With r2SCAN meta-GGA, we obtain for BaRhIr2Ga4 (R-3m) an average volume of barium atoms by Bader partitioning of 28.4 Å³, an average volume of rhodium atoms by Bader partitioning of 15.4 Å³, an average volume of iridium atoms by Bader partitioning of 23.6 Å³ and an average volume of gallium atoms by Bader partitioning of 14.6 Å³. With r2SCAN+rVV10, we obtain for Sn2WO5 (P2_1/c) an energy separation between the two highest valence bands of 0.00 eV. With r2SCAN+U, we obtain for Ag5V12O32 (Cm) a calculated band-gap energy of 0.0 eV. With r2SCAN+rVV10, we obtain for Cs2PaUS6 (Fm-3m) a density-of-states mass of conduction electrons of 3.1 m0, an effective conduction band density of states (300 K) of 1.4e+20 cm^-3, a separation between the lowest conduction band and the next one of the same spin of 0.01 eV, a hole mass of 0.63 m0, a valence band DOS mass of 3.1 m0 and an effective DOS Nv (T = 300 K) of 1.4e+20 cm^-3.